Simulation summary

At the DD-PBE0 on HSE06 geometries level, Sn on Hf's site next to Y on Hf's site in monoclinic HfO2 (P21/c) (charge 0, spin 1/2, about C1 symmetry, nucleus: Hf with 7 O at 2.03 to 2.20 Å, 2.2 Å from the atom with the most spin) (remark: the isotropic part lacks core polarization) shows a ¹⁷⁷Hf isotropic hyperfine parameter a_iso of -9.98 MHz and a dipolar ¹⁷⁷Hf hyperfine coupling constant T (A∥ = a_iso + 2T) of -0.49 MHz.
At the DD-PBE0 on HSE06 geometries level, Ta on Hf's site next to interstitial H in HfZrO4 (Pc) (polar orthorhombic phase, Hf and Zr in alternate (001) planes, charge -1, spin 1/2, about C1 symmetry, nucleus: Hf with 7 O at 2.09 to 2.33 Å and 1 H at 2.44 Å, 3.43 Å from the atom with the most spin) (remark: hardly checked against measurements for such a metal; the isotropic part lacks core polarization) shows a ¹⁷⁷Hf isotropic hyperfine parameter a_iso of -0.42 MHz and a dipolar ¹⁷⁷Hf hyperfine coupling constant T (A∥ = a_iso + 2T) of 1.76 MHz.